First-principles data

crystal	space group	functional	remark	heat of formation [eV per atom]
Ca2NCl	P-3m1	LAK	-	-1.7
Ti$_{2}$MgSrO$_{6}$	I4mm, no. 107	revPBE	doubtful: it includes the strain energy of another functional's geometry	-2.9